When orthorhombic SiGe [Pmma] is calculated with HSE06 hybrid DFT, the calculated energy band gap is 0.9 eV. In experiments on Si0.5Ge0.5 (alloy, amorphous), the optical gap is 1.45 eV (film, hydrogenated a-Si,Ge:H, about 50 at.% Ge, glow discharge, Tauc plot).

When In2GaAlS6 [Cm] is calculated with DFT (PBEsol), the average volume per atom is 21 Å^3/atom.

We ran DFT (PBE) on trigonal barium strontium titanium oxide Ba2SrTi3O9 [P-3m1] (uniaxial strain ε = -2% along [11-20]) and found that its ⟨ε_⊥⟩ is 0.475 %.

We ran r2SCAN meta-GGA on rhombohedral InGa4P2Sb3 [R3m] and found that its mean density of states in a window of roughly ±0.2 eV centred on E_F is 0.022 states/eV per atom.

When triclinic copper lead fluoride CuPbF6 [P-1] ([001]–[100] shear strain: +2.25%) is calculated with DFT (PBEsol), the net magnetization is 0.1 Bohr magnetons per atom.

We ran r2SCAN meta-GGA on hexagonal close-packed titanium ((0001) in-plane biaxial strain of -2.4%, no out-of-plane cell relaxation) and found that its wavenumber of the lowest-lying optical phonon at the Brillouin zone centre (negative if imaginary) is 142.9 1/cm.

When monoclinic barium strontium palladium arsenide BaSrPd4As4 [C2/m] is calculated with DFT (PBEsol), the calculated energy band gap is 0.0 eV.

When hexagonal VNb2CN2 [P-6m2] is calculated with DFT (PBEsol), the density ρ is 7.567 g/cm^3, the nearest-neighbor distance averaged over all atoms is 2.150 Å, the lattice parameter a is 2.902 Å, the c-axis lattice parameter is 8.328 Å and the average V-site bond length (6 nearest neighbors) is 2.100 Å.

We ran DFT (PBEsol) on monoclinic hafnium tantalum nitride HfTaN [Pm] (Pm ordering, 42% unlike pairs) and found that its mean density of states in a window of roughly ±0.4 eV centred on E_F is 0.372 states/eV per atom and its energy difference ΔE with respect to the Pm arrangement having 50% dissimilar-atom pairs is 2.296 meV atom⁻¹.

We ran DFT-LDA on monoclinic In5GaAl2N6Sb2 [Pm] (remark: doubtful: it includes the strain energy of another functional's geometry) and found that its formation energy is -0.5 eV atom⁻¹.

We ran PET-OMat-S (machine-learned potential) on tetragonal calcium titanium manganese oxide Ca2TiMnO6 [P4/mmm] (remark: not the ground state) and found that its average volume per atom is 11 Å^3/atom.

When monoclinic SnGe6Si [Cm] is calculated with DFT (PBEsol), the average volume per atom is 24 Å^3/atom.

When YAl2N3 [Immm] is calculated with rev-vdW-DF2, the wavenumber of the lowest-lying optical phonon at the Brillouin zone centre (negative if imaginary) is -234.9 1/cm.

We ran DFT-LDA on orthorhombic Mo2SeTe3 [Imm2] ((010) biaxial strain, ε = +2%) and found that its calculated minimum direct band gap is 0.760 eV.

When trigonal scandium indium aluminum arsenide ScInAl2As4 [P3m1] ((0001) biaxial strain, ε = +1.5%) is calculated with DFT-LDA, the hole effective mass m_h* harmonically averaged over directions is 0.311 m0, the strain energy is 3.762 meV atom⁻¹ and the average in-plane stress (σ_xx + σ_yy)/2 (tensile > 0) is 1.628 GPa.

When monoclinic AsPN2Cl4 [Cm] is calculated with r2SCAN+D4, the calculated energy band gap is 3.3 eV.

When trigonal HfSSe [P-3m1] is calculated with rev-vdW-DF2, the lattice parameter a is 3.673 Å, the c-axis lattice parameter is 12.00 Å, the density ρ is 6.858 g/cm^3 and the nearest-neighbor distance averaged over all atoms is 2.586 Å. In experiments on it, a = 3.694 Å (CdI2 type).

We ran PET-MAD-S 1.6 (machine-learned potential) on trigonal CaZn2PSb [P3m1] and found that its average volume per atom is 22 Å^3/atom.

When tetragonal hafnium zirconium oxide Hf3ZrO8 [P-42m] ((001) biaxial strain, ε = -3.6%) is calculated with DFT (PBEsol) (remark: without LO-TO splitting), the ω_max(Γ) is 780 1/cm.

When tetragonal Fe2RuPd intermetallic [P4/mmm] is calculated with DFT (PBEsol) (remark: not the ground state), the mean density of states in a window of roughly ±0.2 eV centred on E_F is 1.096 states/eV per atom, the mean magnitude of the group velocity on the Fermi surface is 2.965 10⁵ m/s, the spin polarization near E_F is 1.91 % and the largest on-site spin moment is 2.398 μB.

We ran PET-MAD-S 1.6 (machine-learned potential) on orthorhombic potassium beryllium nitride KBeN [Cmce] and found that its average volume per atom is 13 Å^3/atom.

We ran PET-OMat-S (machine-learned potential) on hexagonal scandium indium nitride ScInN2 [P-6m2] (uniaxially strained by +3.6% along [0001], zero transverse strain) (remark: without LO-TO splitting) and found that its ω_max(Γ) is 523 1/cm.

When trigonal mercury zinc telluride HgZnTe2 [P3m1] is calculated with SevenNet-l3i5 (machine-learned potential) (remark: without LO-TO splitting), the ω_max(Γ) is 149 1/cm.

We ran optB88-vdW on TiMo2NbS8 [P3m1] (-3% uniaxial strain along [1-100]) and found that its calculated energy band gap is 0.0 eV.